1T-SnSe2 (P-3m1) / r²SCAN+rVV10 / theoretical VBM–CBM gap: 0.9 eV; vs experiment: band gap = 1.02 eV
trigonal Re2 S1 Se2 Te1 (P3m1) / PBE+D3(BJ) / heat of formation: -0.1 eV per atom
antiperovskite Sr3SnO (Pm-3m), -2% uniaxial strain along [110] / DFT-PBE / strain-induced change in total energy: 3.077 meV atom⁻¹ / uniaxial stress (tension positive): -1.786 GPa
trigonal Al1 B1 Ga1 N3 (P3m1), at 8 GPa / DFT-PBE / lattice parameter a: 2.956 Å / length of lattice vector c: 7.249 Å / crystal density: 4.527 g/cm^3 / ⟨dNN⟩: 1.721 Å / shortest Al–neighbor distance in the first coordination shell: 1.838 Å / maximum first-shell bond length around aluminum: 1.872 Å
orthorhombic Al1 Ga1 In1 Sb3 (Imm2), -1% uniaxial deformation along [001] / DFT-PBEsol / strain-induced change in total energy: 0.450 meV atom⁻¹ / uniaxial stress (tension positive): -0.464 GPa
GeSi3O8 (C2), +2.4% uniaxial strain along [010] / PBE+D3(BJ) / theoretical VBM–CBM gap: 4.8 eV
S4 Sn1 Ti1, two-dimensional structure / DFT-PBE / lattice parameter a: 3.549 Å / b lattice parameter: 6.300 Å / ⟨dNN⟩: 2.485 Å / out-of-plane distance between the outermost atoms: 2.905 Å
trigonal Fe5 Pt1 (P-3m1) / revPBE / total magnetic moment per atom: 2.2 Bohr magnetons per atom
tetragonal ordered In0.5Sc0.5N (I-42d) / DFT-PBE / crystal density: 5.080 g/cm^3 / ⟨dNN⟩: 2.132 Å / lattice parameter a: 4.957 Å / length of lattice vector c: 9.991 Å / avg. NN distance at the Sc site (4 neighbors): 2.111 Å
fluorite-type CoSi2 (Fm-3m) / DFT (LDA) / electronic density of states near the Fermi level (within about 0.2 eV): 0.333 states/eV per atom / ⟨vF⟩: 7.655 10⁵ m/s / isotropic shear modulus μ (Hill approximation): 75.58 GPa / polycrystalline Young's modulus (Hill): 201.9 GPa / single-crystal elastic constant C11: 274.7 GPa / single-crystal elastic constant C12: 169.3 GPa; vs experiment: Young's modulus = 160 GPa, C11 = 225 GPa (single crystal, 298 K, ultrasonic), C12 = 138 GPa (single crystal, 298 K, ultrasonic)
trigonal Ge1 Sb2 Sc2 Se7 (P-3m1), biaxial ε∥ = -1.5%, (0001) plane / rev-vdW-DF2 / electron band mass: 0.75 m_e
I1 Rb1, two-dimensional structure / DFT (LDA) / minimum optical phonon frequency ω_min at the Γ point (imaginary modes negative): 19.38 cm^-1